Computed values

| formula | case | method | remark | result |
|---|---|---|---|---|
| near-interfacial V_O in an amorphous Al2O3/In3GaZn2O8 bilayer, both layers amorphous | site in the amorphous In3GaZn2O8 film, 2.6 Å off interface 1, bonds to 3 indium and 1 zinc | DFT-r2SCAN | one site in one model; one charge is only metastable; the glass itself may hold the carrier; the defect moves or rebonds away from this site; a lower structure may be missing; the same calculation in HSE06 missed its lab check | thermodynamic charge-state transition energy (+2/0) measured from the valence band top of amorphous In3GaZn2O8 1.19 eV |
| H-decorated O vacancy near the interface of amorphous HfO2 on amorphous In3GaZn2O8 | 1.2 Å deep in a-In3GaZn2O8, measured from interface 1 | DFT-HSE06 | one site in one model; the glass itself may hold the carrier; the passivant doesn't stay bonded at the defect; this method missed its lab check | thermodynamic charge-state transition energy (+2/+1) measured from the valence band top of amorphous In3GaZn2O8 1.38 eV |